Simulation summary

formula, symmetry, case, method, electron effective mass [mₑ]
gallium sulfide (GaS), #166, at 4 GPa, rSCAN, 0.44
monoclinic HfO2, P21/c, +4.5% shear strain between [010] and [001], PBEsol, 1.30
H4SnNI3, R3, -, HSE06, 0.50
Hf2SnGeO8, #119, -, PBEsol, 0.41
BeCN2, I-42d, "+1.5% biaxial strain in the (001) plane, other dimensions held", mBEEF, 0.92
scheelite-type KTcO4, -, +1.6% biaxial strain in the (001) plane, PBEsol, 2.61
orthorhombic BeSiN2, Pna21, -0.75% biaxial strain in the (001) plane, HSE06, 0.45
C6H18AlCl3N2, #62, +1% uniaxial strain along [100], r²SCAN+D4, 1.14
magnesium lithium phosphide (MgLi4P2), #136, -, PBEsol, 0.54
Sc2In2N3F3, #5, -, PBEsol, 0.37
Cd2TeSO8, #115, -, PBEsol, 0.46
CsClF2, #194, -, r2SCAN, 1.60